Calculated properties

formula & theory & remark & density of electronic states g(E) within roughly 0.4 eV on either side of the Fermi level [states/eV per atom] \\
\hline
bcc strontium & GGA-PBE & doubtful: the average over energy may be far from the value at the Fermi level itself, and can even change the other way & 1.368 \\